{"compound": "CrO", "space_group": "P4₂/mmc, tetragonal", "system": "on the lattice of CuO", "method": "DFT (PBEsol)", "calculated band gap [eV]": 0.0}
{"compound": "Ti₄MoGeSi₂", "space_group": "Imm2, orthorhombic", "system": "-2.4% biaxial strain in the (001) plane", "method": "DFT (PBEsol)", "density of states within about 0.2 eV of the Fermi level [states/eV per atom]": 0.671, "energy relative to the unstrained cell [meV/atom]": 10.09, "mean in-plane stress, positive in tension [GPa]": -4.580}
{"compound": "Co2NiAl5", "space_group": "I4mm", "system": "-1.2% uniaxial strain along [100]", "method": "EAM (force field)", "volume [Å³/atom]": 12}
{"compound": "GdOH", "space_group": "R3̄m, rhombohedral", "method": "DD-r2SCANH", "largest spin moment on one atom [μB]": 6.799}
{"compound": "Zr₅Se₄", "space_group": "I4/m, tetragonal", "system": "-2% uniaxial strain along [110]", "method": "DFT (r2SCAN)", "lattice constant c [Å]": 3.679, "density [g/cm³]": 6.452, "mean distance to the nearest neighbour [Å]": 2.775, "shortest distance from Se to its first shell of neighbours [Å]": 2.753, "longest distance from Se to its first shell of neighbours [Å]": 2.878, "mean transverse strain [%]": 0.665}
{"compound": "Na3BrI2", "space_group": "Imm2", "method": "TASK", "remark": "doubtful", "hole mass (harmonic mean over directions) [m_e]": 2.330}
{"compound": "SrCaTeO5", "space_group": "Cm", "method": "DFT (r2SCAN)", "hole mass (harmonic mean over directions) [m_e]": 3.228, "shear modulus (Hill average) [GPa]": 20.92, "Young's modulus (Hill average) [GPa]": 58.49, "Poisson's ratio (Hill average)": 0.398, "longitudinal speed of sound in a polycrystal [km/s]": 5.300}
{"compound": "Rb2Pb2AsP", "space_group": "R3m", "method": "GW (G0W0 from PBE)", "calculated band gap [eV]": 0.5}
{"compound": "Au4Cu3Zn", "space_group": "I4/mmm", "method": "MS-B86bl", "density of states within about 0.2 eV of the Fermi level [states/eV per atom]": 0.306}
{"compound": "CaAuAs", "space_group": "P6̄m2, hexagonal", "method": "DFT (r2SCAN)", "volume [Å³/atom]": 23}
{"compound": "Co5PdPt2", "space_group": "R3m", "method": "SevenNet-l3i5 (machine-learned potential)", "bulk modulus [GPa]": 163}
{"compound": "VRuFe₂", "space_group": "P4/mmm, tetragonal", "method": "vdW-DF-cx", "density of states within about 0.2 eV of the Fermi level [states/eV per atom]": 1.057, "mean Fermi velocity [10⁵ m/s]": 3.746, "spin polarisation near the Fermi level [%]": -22.33, "largest spin moment on one atom [μB]": 1.269}